First-principles data

[r2SCAN meta-GGA] Ca3CCl (#221): ΔEf = -0.45 eV per atom
[r2SCAN meta-GGA] RbLaAu2Hg2 (#164): volume per atom = 29.9 A^3/atom
[r2SCAN meta-GGA] alpha-Na3PO4: electronic contribution to the dielectric constant = 2.28, wavenumber of the softest optical phonon = 38 cm^-1, highest Γ-point phonon frequency including LO–TO splitting = 1112 cm^-1, 1/ε∞ − 1/ε_0 = 0.293
[r2SCAN's bands fitted to HSE06's (with spin-orbit coupling)] Au3TaTe4 (#215), temperature: 300, bands: hse06, carriers: electrons, doping: 19: band gap used in the calculation (HSE06 with spin-orbit coupling) = 1.68 eV
[r2SCAN meta-GGA] MgIrH4 (#123): volume per atom = 8.9 A^3/atom
[r2SCAN meta-GGA] SrMgPd (#189): ΔEf = -0.52 eV per atom
[r2SCAN's bands with HSE06's correction to the gap (with spin-orbit coupling)] rocksalt CuCl: calculated band gap (+) or band overlap (−) with spin–orbit coupling = 2.30 eV
[r2SCAN meta-GGA] BaWO4 (#141): magnetization M = 0.00 Bohr magnetons per atom